ordered Sr0.5Ca0.5ZnSn [P3m1, #156] by DFT (LDA) (remark: doubtful: it includes the strain energy of another functional's geometry) => ΔHf -0.56 eV per atom
A15 Ti3Sb by PET-OMat-S (machine-learned potential) => highest Γ-point phonon frequency of the simulation cell 286.2 cm-1
CsNbTeO6 [P312, #149] by r2SCAN+rVV10 => mean atomic volume 17.9 Å3/atom
ScRhPtZn [F-43m] by hybrid DFT (HSE06) => near-Fermi-level density of states (DOS, window half-width ≈ 0.2 eV) 0.332 states/eV per atom, mean magnitude of the group velocity on the Fermi surface 4.545 10⁵ m/s
ordered WS1.5Te0.5 [P3m1, #156], [11-20] axis strained uniaxially by +2% by r2SCAN+D3(BJ) => a-axis lattice constant 3.257 Å, cell parameter along the c axis 12.80 Å, density 8.257 g/cm^3, avg. NN distance rNN 2.458 Å, shortest S–neighbor distance in the first coordination shell 2.402 Å, first-shell S bond distance (max.) 2.437 Å
Na3MnH6 [R-3, #148] by AK13 => electron band mass 3.54 m_e
LiAg2Si [Fm-3m, #225] by PET-OMat-S (machine-learned potential) => lowest optical-branch frequency at the BZ center (negative for an imaginary mode) 93.79 cm-1
Pt3Ni2In [P4/mmm, #123] by DFT (r2SCAN) => mean atomic volume 14.5 Å3/atom
GdSiO [C2/m], +2% uniaxial strain along [11-20] by DFT-PBEsol => first-shell Si bond distance (max.) 2.416 Å, average transverse strain -0.537 %
ordered Rb0.5Na0.5ZnP [P-3m1, #164] by r2SCANh+SOC => mean atomic volume 22.9 Å3/atom
NbRhPtPd [I-4m2, #119] by DFT (r2SCAN) => ΔHf -0.58 eV per atom
Rb2NaRhI4Br2 [C2/m] by HISS => calculated minimum direct band gap 2.876 eV
SnSe [Fmm2, #42], 3 GPa by rVV10 (remark: without LO-TO splitting) => ω_max(Γ) 159 cm-1
Ru5Ni [P-6m2, #187], 10 GPa by r2SCAN+rVV10 => near-Fermi-level density of states (DOS, window half-width ≈ 0.2 eV) 0.873 states/eV per atom
Mg3Ni5PdSb3 [Imm2, #44] by DFT-PBEsol => ΔHf -0.30 eV per atom
MnCoAl [P4/nmm, #129] by DFT-PBEsol => magnetization M 0.51 μB/atom
TiNbGaC [P-6m2, #187] by DFT-PBEsol (remark: without LO-TO splitting) => ω_max(Γ) 659 cm-1
La2PtZnN [P4/mmm, #123] by hybrid DFT (HSE06) => ΔHf -0.85 eV per atom
ordered In0.6Ga0.4P0.8As0.2 [Imm2, #44], -0.5% isotropic strain within the (001) plane by DFT-PBEsol (remark: without LO-TO splitting) => ω_max(Γ) 347 cm-1
ordered Ga0.5Al0.5P0.75Sb0.25 [P3m1, #156] by MN15-L (remark: doubtful: the gap is so narrow that the bands may be inverted) => electron band mass 0.33 m_e
HfWZr2C4 [Pmmm], on the lattice of HfWTi2C4 by optPBE-vdW => near-Fermi-level density of states (DOS, window half-width ≈ 0.2 eV) 0.302 states/eV per atom
RbNa2LaI6 [R3, #146] by DFT-PBEsol => elastic stiffness coefficient c33 15.92 GPa, elastic stiffness coefficient c44 4.47 GPa, ν_VRH 0.359, longitudinal sound velocity vl (polycrystalline) 2.031 km/s, speed of sound (shear waves, polycrystal) 0.953 km/s, Debye temperature from elastic constants 91.19 K
SrCuZnGa2 [I-4m2, #119] by hybrid DFT (HSE06) => ΔHf -0.32 eV per atom
CsMgP [P4/nmm, #129] by PBEsol on HSE06 bands with spin–orbit coupling => one-third of the trace of the electron mobility tensor at room temperature 71.89 cm²/Vs, electron mobility perpendicular to the c axis at room temperature 90.23 cm²/Vs, μe along c at room temperature 35.21 cm²/Vs, orientation-averaged mobility of holes at room temperature 13.28 cm²/Vs, in-plane (ab) hole mobility at room temperature 19.39 cm²/Vs, μh (∥ c, 300 K) 1.049 cm²/Vs